NbAlCSi (R3m), neutral vacant silicon site, 28-atom cell, from the pure elements | r2SCAN (remark: doubtful: it includes the strain energy of another functional's geometry) | defect formation enthalpy ΔHf 1.51 eV
ZrTi2GeO8 (Pm), neutral O vacancy (site 4 of 8), 24-atom cell, from the pure elements | r2SCAN | defect formation enthalpy ΔHf 4.05 eV
RbCsB2C14 (Cm), neutral boron self-interstitial, 36-atom cell, from the pure elements | PBEsol | defect formation enthalpy ΔHf 5.81 eV
GeSi5N8 (I-4), neutral vacant silicon site (site 2 of 2), 28-atom cell, from the pure elements | LDA (remark: doubtful: it includes the strain energy of another functional's geometry) | defect formation enthalpy ΔHf 11.09 eV
NaV3O8 (P21/m), neutral O interstitial, 48-atom cell, from the pure elements | r2SCAN (remark: doubtful: it includes the strain energy of another functional's geometry) | defect formation enthalpy ΔHf 1.00 eV
Al5P2As2Sb (Imm2), neutral vacant phosphorus site (site 2 of 2), 30-atom cell, from the pure elements | r2SCAN | defect formation enthalpy ΔHf 4.74 eV
PbZnPd6 (P4/mmm), neutral zinc antisite on the palladium site (site 2 of 2), 32-atom cell, from the pure elements | PET-OMAD-S (machine-learned potential) | defect formation enthalpy ΔHf -0.84 eV
PdPt6Li (P4/mmm), neutral interstitial boron atom, 32-atom cell, from the pure elements | PBE | defect formation enthalpy ΔHf -0.47 eV
AlGaN2 (P3m1), neutral aluminum antisite on the gallium site (site 2 of 3), 48-atom cell, from the pure elements | optB88-vdW (remark: doubtful: it includes the strain energy of another functional's geometry) | defect formation enthalpy ΔHf -2.26 eV
Sn4As3 (R-3m), neutral Sn vacancy (6-fold site), 28-atom cell, Sn-rich | LAK (remark: doubtful: it includes the strain energy of another functional's geometry) | defect formation enthalpy ΔHf -0.11 eV
MnS (Cmc21), neutral manganese self-interstitial, 32-atom cell, S-rich | PET-OMat-S (machine-learned potential) | defect formation enthalpy ΔHf 2.55 eV
AlGa3O6 (Cm), neutral vacant oxygen site (site 5 of 6), 30-atom cell, from the pure elements | PBE+D3 (remark: doubtful: it includes the strain energy of another functional's geometry) | defect formation enthalpy ΔHf 4.04 eV
Au2O in the cuprite structure, neutral vacant oxygen site, 24-atom cell, Au-rich | MS2 (remark: doubtful: it includes the strain energy of another functional's geometry) | defect formation enthalpy ΔHf 0.16 eV
Mn2NiO3 (P-3m1), neutral O interstitial, 48-atom cell, from the pure elements | r²SCAN+rVV10 (remark: doubtful: it includes the strain energy of another functional's geometry) | defect formation enthalpy ΔHf 0.91 eV
AlInSc2O6 (R3), neutral vacant scandium site (site 2 of 2), 40-atom cell, from the pure elements | SevenNet-0 (machine-learned potential) | defect formation enthalpy ΔHf 12.44 eV
In2Sc2YN5 (R3m), neutral vacant nitrogen site (next to 6 Sc), 30-atom cell, from the pure elements | vdW-DF-cx (remark: doubtful: it includes the strain energy of another functional's geometry) | defect formation enthalpy ΔHf 4.33 eV
GaN, neutral vacant nitrogen site, 36-atom cell, N-rich | MACE-MPA-0 (machine-learned potential) | defect formation enthalpy ΔHf 3.59 eV
VNbTaN3 (P3m1), neutral vacant tantalum site, 24-atom cell, from the pure elements | PBE | defect formation enthalpy ΔHf 3.54 eV
rock-salt LaSe (Fm-3m), neutral vacant lanthanum site, 32-atom cell, Se-rich | PBE | defect formation enthalpy ΔHf -2.13 eV
ScGaAl2N4 (P3m1), neutral Al-on-Ga antisite, 32-atom cell, from the pure elements | MACE-MPA-0 (machine-learned potential) | defect formation enthalpy ΔHf -1.81 eV
NiAs-type AlAs (P63/mmc), neutral vacant aluminum site, 72-atom cell, As-rich | SevenNet-l3i5 (machine-learned potential) | defect formation enthalpy ΔHf 0.44 eV
CaNi4PbSi2 (P-6m2), neutral Pb vacancy, 32-atom cell, from the pure elements | PET-OMat-S (machine-learned potential) | defect formation enthalpy ΔHf 1.57 eV
In2GaAsSb2 (Pm), neutral In vacancy (site 2 of 4), 24-atom cell, from the pure elements | PBEsol (remark: doubtful: it includes the strain energy of another functional's geometry) | defect formation enthalpy ΔHf 2.57 eV
GeSi3O8 (Cmmm), neutral germanium antisite on the silicon site (site 1 of 2), 24-atom cell, from the pure elements | SevenNet-l3i5 (machine-learned potential) | defect formation enthalpy ΔHf 3.26 eV